Calculated properties

With r2SCAN, of the electrons alone, at long wavelengths, we obtain for potassium lanthanum double tungstate (KLaW<sub>2</sub>O<sub>8</sub>) (space group I-4) a birefringence of 0.001 and a refractive index of 1.888. With B3LYP, of the electrons alone, at long wavelengths, we obtain for Be1 Bi2 O4 (space group Fddd) a birefringence of 0.099 and a refractive index of 2.345. Calculations on Nb1 O7 Sb3 (space group P-1) with r2SCANh, of the electrons alone, at long wavelengths yield a birefringence of 0.171 and a refractive index of 2.281. Calculations on beryllium chromate (BeCrO<sub>4</sub>) (space group I-4) with r2SCAN+U, of the electrons alone, at long wavelengths yield a birefringence of 0.002 and a refractive index of 1.768.